DFT results

RPBE predicts that Sc$_{5}$HfSe$_{8}$(101) [Immm] (slab: large) has an adsorption energy of H by RPBE of 0.26 eV, an adsorption energy of S by RPBE of -0.66 eV and an adsorption energy of H less that of S by RPBE of 0.92 eV. r²SCAN gives Ni$_{2}$Pt [P2/m] a formation energy of -0.09 eV/atom. r²SCAN gives Ir$_{3}$Pt$_{5}$P$_{3}$ [I4$_{1}$md] a calculated band gap of 0.00 eV. r²SCAN predicts that Bi$_{3}$Ga$_{5}$O$_{12}$ [P1] has an elongation of the equilibrium shape of 1.11 and a flatness of the equilibrium shape of 1.08.